Formula, Symmetry, Method, Permittivity at 633 nm (ε1), Permittivity at 633 nm (ε2)
La5Zr3N8, R-3m, r²SCAN, 2.3, 1.8
Ba2ZnIn3Sn4, P-4m2, r²SCAN, 2.6, 28